Calculated properties

When Mo3WN8 [P-6m2, No. 187] is calculated with HSE06 hybrid DFT, the electron effective mass is 0.49 electron masses.
We ran MN12-L on B2Al2P3As [P3m1, No. 156] and found that its electron effective mass is 0.28 electron masses.
We ran mBJ on AlAsO4 (aluminum arsenate) [Cmmm, No. 65] and found that its electron effective mass is 0.37 electron masses.
We ran GAM on K3HCl2 [P-3m1, No. 164] and found that its electron effective mass is 0.49 electron masses.